Simulation summary

1. PtAs2 (space group C2/c): GGA-PBEsol (remark: doubtful) static dielectric constant 28
2. In2MgS2Te2 (space group C2, #5): GGA-PBEsol (remark: doubtful) static dielectric constant 11
3. PdRb2S2 (space group Immm, #71): r2SCAN meta-GGA static dielectric constant 8
4. MgCd2SeTe2 (space group Imm2, #44): GGA-PBEsol (remark: doubtful) static dielectric constant 10
5. ordered Mg0.25Cd0.25Hg0.25Zn0.25S (space group Pm, #6): GGA-PBEsol (remark: doubtful) static dielectric constant 11
6. Al4GaInP2As4 (space group Cm, #8), (100) in-plane biaxial strain of +1%: GGA-PBEsol static dielectric constant 13
7. ZnCd2BeTe4 (space group I-4, #82): GGA-PBEsol static dielectric constant 11
8. ZrTiPt2Si2 (space group P-4m2), -2.4% biaxial strain in the (100) plane: r2SCAN+D3(BJ) (remark: doubtful) static dielectric constant 20
9. Al2SrO4 (space group C2, #5): r2SCAN meta-GGA static dielectric constant 11
10. CdBeGeS3O (space group P1, #1), (010)-plane biaxial strain: +2%, cell clamped out of plane: GGA-PBEsol static dielectric constant 10
11. Lu4N2S2Se (space group C2/m): r2SCAN meta-GGA static dielectric constant 14
12. spinel CdIn2O4 (space group Fd-3m): GGA-PBEsol (remark: doubtful) static dielectric constant 11